Calculated properties

h-BN, H_{i}-V_{N} complex, at the measured lattice, charge +1, spin 1/2, about Cs symmetry, nucleus: B with 3 N at 1.44 to 1.49 Å, 2.43 Å from the atom with the most spin, mean of 2 alike by r2SCAN on HSE06 geometries (remark: this charge is never the stable one; in a test radical the isotropic part was over 25% off the all-electron value) -> isotropic component of the boron-11 hyperfine interaction 7.10 MHz, ¹¹B anisotropic hyperfine constant b (A∥ = a + 2b) 0.88 MHz